Calculated properties

r2SCAN-D4//ωB97X-D3(BJ) predicts that the gas-phase dissociative ionization e⁻ + WF5(NHMe) → WF5 + NHMe⁺ (rearranged) + 2 e⁻ (remark: not checked against measurements) has a thermochemical threshold at 0 K of 9.62 eV. ωB97M-V//ωB97X-D3(BJ) predicts that the gas-phase reaction e + SeO(OH) → OH⁺ + SeO + 2e (remark: not checked against measurements) has a thermochemical threshold at 0 K of 15.55 eV. CCSD(T)//ωB97X-D3(BJ) predicts that dissociative electron attachment to gas-phase SiHF$_2$Cl yielding Cl⁻ and SiHF$_2$ (remark: not checked against measurements) has a thermochemical threshold at 0 K of 1.50 eV. B2GP-PLYP-D3(BJ)//ωB97X-D3(BJ) predicts that the gas-phase dissociative electron attachment e⁻ + cyclopentanone → C5H7O⁻ (SMILES O=C1[CH]CCC1) + H (remark: not checked against measurements) has a thermochemical threshold at 0 K of 2.26 eV.